{"compound": "diffusion of the B interstitial or interstitialcy along the Σ19 (331)[1-10] symmetric tilt grain boundary in diamond-cubic Si", "system": "charge 0", "method": "DD-PBE0", "remark": "not checked against measurements; its electronic state is unsure", "segregation energy relative to the same defect in bulk Si (negative = favorable) [eV]": -0.93}